[r2SCAN+rVV10] As2Se3 in the amorphous state, reaction As-Se + H2 → As-H + H-Se of one molecule with one As-Se bond, transition state for one 2.44 Å As–Se bond chosen for a low TS energy, attacked As bonded to 3 Se, leaving Se bonded to 2 As with a bond angle of 84° (remark: a learned potential made the glass; other bonds change too): q_Bader(attacked As) = 0.58 e, partial charge (Bader) on the leaving Se = -0.44 e, net Bader charge on the reacting molecule's attacking H = -0.13 e, Bader effective charge of the H atom that undergoes transfer = 0.09 e